Simulation summary

According to DFT-PBEsol, Sr substituting for La in LaNi2O4 (C2/c) (1 in 4) (remark: doubtful: it relaxed to a cell whose proportions differ from the given one's by over 8%) has a substitution energy E<sub>sub</sub> of 2.4 eV.
According to PET-MAD-S 1.6 (machine-learned potential), Sn substituting for Al in In6AlN7 (R3m) (1 in 4) has a substitution energy E<sub>sub</sub> of 2.0 eV.